DFT results

Calculations on a surface O atom (bonded to H and 3 Al; donating an H bond to O; 0.1 Å above the adsorbate-free surface's top heavy atom) beside reacted acetylacetone (enol) (split into C5H7O2 (on Al) and H (on O)) on bare α-Al2O3(1-102) (coverage 0.82 per nm²) with r²SCAN ΔSCF on r²SCAN+rVV10 geometries (remark: other products may be lower) yield an O 1s core-level binding energy (CLBE, from the surface's pre-adsorption vacuum level, aligned to one measured peak) of 538.00 eV, an O 1s core-level shift with respect to the substrate line of 1.98 eV, an initial-state component of the O 1s binding energy shift with respect to the substrate line of 1.39 eV and a final-state component of the O 1s CLS (referenced to the substrate line) of 0.59 eV. With PBEsol ΔSCF on r²SCAN+rVV10 geometries, we obtain for a surface O atom (bonded to H and Zr, and to Al of the adsorbate; 0.8 Å above the adsorbate-free surface's top heavy atom) beside intact adsorbed AlCl3 on surface-hydroxylated m-ZrO2(-111) (4.5 OH_br/nm²) (coverage 0.75 per nm²) (remark: its lab check passed, but had no case like this; a bond of the surface opens) an O 1s core-level binding energy (CLBE, from the surface's pre-adsorption vacuum level, aligned to one measured peak) of 536.82 eV and an O 1s core-level shift with respect to the substrate line of 1.99 eV. Calculations on a surface O atom (bonded to 3 Hf, and to Zr of the adsorbate; 1.4 Å below the adsorbate-free surface's top heavy atom) beside the adsorbed product of the step O-H* + O-Zr(C5H5)(NMe2)2* → (O)2Zr(C5H5)(NMe2)* + HNMe2 (earlier: ZrCp(NMe2)3 binds at O-H and loses NMe2 as HNMe2) on hydroxylated monoclinic HfO2(-111) surface (2.3 terminal OH/nm², 2.3 bridging OH/nm²) (coverage 0.76 per nm²) with PBEsol ΔSCF on r²SCAN+rVV10 geometries (remark: its lab check passed, but had no case like this; the product may have lower forms) yield an O 1s core-level binding energy (CLBE, from the surface's pre-adsorption vacuum level, aligned to one measured peak) of 534.95 eV and an O 1s core-level shift with respect to the substrate line of -0.39 eV. With r²SCAN ΔSCF on r²SCAN+rVV10 geometries, we obtain for a surface O atom (bonded to H and 3 In; 0.1 Å above the adsorbate-free surface's top heavy atom) beside reacted HBr (split into Br (on In) and H (on O)) on bare (111) slab of bixbyite-phase In2O3 (coverage 0.56 per nm²) (remark: its lab check passed, but had no case like this; other products may be lower) an O 1s core-level binding energy (CLBE, from the surface's pre-adsorption vacuum level, aligned to one measured peak) of 537.05 eV, an O 1s core-level shift with respect to the substrate line of 2.11 eV, an initial-state component of the O 1s binding energy shift with respect to the substrate line of 0.96 eV and a final-state component of the O 1s CLS (referenced to the substrate line) of 1.15 eV. Calculations on an O atom (in CHCoO2; bonded to C and Co; one of 2 alike) of the adsorbed product of the step O-Co(C5H5)* + HCOOH → O-Co(O2CH)* + CpH (earlier: CoCp2 binds at O-H and loses Cp as CpH) on α-cristobalite SiO2(101) with 4.9 single silanols per nm² (coverage 0.61 per nm²) with PBEsol ΔSCF on r²SCAN+rVV10 geometries (remark: its lab check passed, but had no case like this; the product may have lower forms) yield an O 1s core-level binding energy (CLBE, from the surface's pre-adsorption vacuum level, aligned to one measured peak) of 538.13 eV and an O 1s core-level shift with respect to the substrate line of 0.19 eV. With PBEsol ΔSCF on r²SCAN+rVV10 geometries, we obtain for a surface O atom (bonded to H and 3 Zn; donating an H bond to O; 1.7 Å below the adsorbate-free surface's top heavy atom) beside the adsorbed product of the step O-H* + TiCl4 → O-TiCl3* + HCl on hydroxylated w-ZnO(10-10), 3.0 OH_t + 3.0 OH_b + 3.0 H2O per nm² (coverage 0.75 per nm²) (remark: its lab check passed, but had no case like this; the product may have lower forms) an O 1s core-level binding energy (CLBE, from the surface's pre-adsorption vacuum level, aligned to one measured peak) of 536.79 eV and an O 1s core-level shift with respect to the substrate line of 1.74 eV. With PBEsol ΔSCF on r²SCAN+rVV10 geometries, we obtain for a surface O atom (bonded to 4 La; 0.9 Å below the adsorbate-free surface's top heavy atom) beside reacted SiCl4 (split into Cl3Si (on La and O) and Cl (on La)) on bare hexagonal La2O3(0001) surface (coverage 0.83 per nm²) (remark: its lab check passed, but had no case like this; other products may be lower; a little less sure, as it converged slowly) an O 1s core-level binding energy (CLBE, from the surface's pre-adsorption vacuum level, aligned to one measured peak) of 533.21 eV. With HSE06 ΔSCF on r²SCAN+rVV10 geometries, we obtain for a surface O atom (bonded to H and Ti, and to Hf of the adsorbate; 0.5 Å above the adsorbate-free surface's top heavy atom) beside intact adsorbed HfCl4 on hydroxylated anatase TiO2(001) surface (4.7 terminal OH/nm²) (coverage 0.78 per nm²) (remark: its lab check passed, but had no case like this; the real surface's full reconstruction is left out) an O 1s core-level binding energy (CLBE, from the surface's pre-adsorption vacuum level, aligned to one measured peak) of 537.76 eV and an O 1s core-level shift with respect to the substrate line of 2.00 eV.